Compound & Space group & Case & Functional & Remark & Result \\
\hline
SrCuAsF & P4/nmm & +1.12% shear strain between [100] and [001] & HSEsol & - & density of states N(E) averaged over approximately E_F ± 0.2 eV 0.285 states/eV per atom; elastic strain energy 0.289 meV atom⁻¹; shear component of the stress tensor 0.481 GPa \\
TaNiIr2 & I-4m2, tetragonal & - & MS-B86bl & - & density of states N(E) averaged over approximately E_F ± 0.2 eV 1.155 states/eV per atom; average electron speed at the Fermi level 2.008 10⁵ m/s \\
Ta2NbTi3C3 & P3m1, trigonal & on the lattice of Ta2NbMo3C3 & HSE06 & - & density of states N(E) averaged over approximately E_F ± 0.2 eV 0.758 states/eV per atom \\
VSe2 & R3m, rhombohedral & - & LDA & - & density of states N(E) averaged over approximately E_F ± 0.2 eV 0.935 states/eV per atom; average electron speed at the Fermi level 2.185 10⁵ m/s; spin polarisation of the electronic states near the Fermi level -7.64 %; highest spin magnetic moment among all atomic sites 0.244 Bohr magnetons \\
Ti3LiAl2 & Cmmm, orthorhombic & - & LDA & - & density of states N(E) averaged over approximately E_F ± 0.2 eV 1.060 states/eV per atom \\
Cu3AsS4 & I-42m & +1% uniaxial strain along [100] & BEEF-vdW & - & density of states N(E) averaged over approximately E_F ± 0.2 eV 0.114 states/eV per atom \\
NbTiMo4 & P3m1, trigonal & - & BEEF-vdW & doubtful: the average over energy may be far from the value at the Fermi level itself, and can even change the other way & density of states N(E) averaged over approximately E_F ± 0.2 eV 0.778 states/eV per atom \\
Sr2Mg2SiGe & P4mm, tetragonal & -2.25% uniaxial strain along [110] & PBEsol & - & density of states N(E) averaged over approximately E_F ± 0.2 eV 0.119 states/eV per atom; elastic strain energy 3.484 meV atom⁻¹; uniaxial stress (+ tensile, − compressive) -1.976 GPa \\
InNiSn & F-43m & - & LDA (VWN) & - & density of states N(E) averaged over approximately E_F ± 0.2 eV 0.393 states/eV per atom; average electron speed at the Fermi level 8.811 10⁵ m/s \\
NiCu4 & I4/m, tetragonal & - & PBEsol & - & density of states N(E) averaged over approximately E_F ± 0.2 eV 0.428 states/eV per atom \\
Mo2CuAl5 & P4/mmm & - & PBEsol & - & density of states N(E) averaged over approximately E_F ± 0.2 eV 0.131 states/eV per atom \\
Zr2InC & R3m & on the lattice of Nb2InC & optB88-vdW & - & density of states N(E) averaged over approximately E_F ± 0.2 eV 0.380 states/eV per atom; average electron speed at the Fermi level 4.232 10⁵ m/s \\